Simulation summary

crystal; system; method; remark; lattice thermal conductivity at 300 K (perpendicular to c) [W/(m K)]; lattice thermal conductivity at 300 K (along c) [W/(m K)]; experimental value
4H-carborundum; polytype 4H; HSE06 (partly with r2SCAN force constants) + Boltzmann transport (3- and 4-phonon and isotope scattering); not checked against measurements; 505; 404; thermal conductivity = 324 W/(m K) (4H, single crystal, along c, 300 K, semi-insulating)